DFT results

compound, space group, system, functional, remark, result
hafnon (hafnium silicate), -, S on the O site (S_O), r2SCAN, -, "shortest S–O separation, defect charge +4 1.63 Å; off-center displacement of S (charge state +4) 1.07 Å; shortest S–O separation, defect charge +2 1.70 Å; off-center displacement of S (charge state +2) 0.79 Å; shortest S–Si separation, defect charge +1 2.06 Å; off-center displacement of S (charge state +1) 0.14 Å"
RuAl, Pm-3m, V on Ru's site, r²SCAN + defect scattering theory, not checked against measurements, specific residual resistivity (dilute limit) 5.72 μΩ cm per at.%